DFT results

We ran vdW-DF-C09 on wurtzite CdS [P63mc] (+2% uniaxial strain along [11-20]) and found that its E(ε) − E(0) is 1.254 meV per atom and its σ (uniaxial, tension positive) is 0.805 GPa. We ran DFT (r2SCAN) on Mg2CdZnSe4 [Cm] (-1.6% biaxial strain in the (001) plane) and found that its E(ε) − E(0) is 3.036 meV per atom and its mean in-plane stress (negative in compression) is -1.185 GPa. We ran PET-OMAD-S (machine-learned potential) on tantalum pentoxide [Pmmn] (+3% axial strain along [010] at fixed cross-section) (remark: doubtful) and found that its E(ε) − E(0) is 13.64 meV per atom and its σ (uniaxial, tension positive) is 10.23 GPa. We ran DFT (PBEsol) on w-boron arsenide (uniaxial strain ε = -4.5% along [0001]) and found that its E(ε) − E(0) is 35.15 meV per atom and its σ (uniaxial, tension positive) is -18.89 GPa. When Be<sub>2</sub>Zn<sub>2</sub>TeSe<sub>3</sub> [Pm] ((100) biaxial strain, ε = +2%) is calculated with DFT (r2SCAN), the E(ε) − E(0) is 7.512 meV per atom and the mean in-plane stress (negative in compression) is 2.738 GPa. When SrCa<sub>2</sub>SSe<sub>2</sub> [Immm] ((001) biaxial strain, ε = -2.4%) is calculated with DFT (r2SCAN), the E(ε) − E(0) is 11.04 meV per atom and the mean in-plane stress (negative in compression) is -2.853 GPa. We ran PET-OMat-S (machine-learned potential) on HfIr<sub>3</sub> [Pm-3m] ([001], [110] shear strain component = +2.25%) and found that its E(ε) − E(0) is 4.950 meV per atom and its shear stress τ is 4.505 GPa. We ran rVV10 on epsilon-InSe [P-6m2] (+0.5% uniaxial strain along [11-20]) and found that its E(ε) − E(0) is 0.117 meV per atom and its σ (uniaxial, tension positive) is 0.245 GPa.